Simulation summary

compound & symmetry & functional & V$_{zz}$(Fr) [×10²¹ V/m²] & η$_Q$(Fr) & V$_{zz}$(Al) [×10²¹ V/m²] & η$_Q$(Al) & size of the Al NMR quadrupolar coupling C$_Q$ [MHz] & highest nuclear quadrupole resonance frequency of aluminum [MHz] \\
\hline
Fr$_2$Al$_2$Sb$_2$O$_7$ & P$\bar{3}$m1, trigonal & r2SCAN meta-GGA & 12.0 & 0.00 & -1.01 & 0.00 & 3.59 & 1.08 \\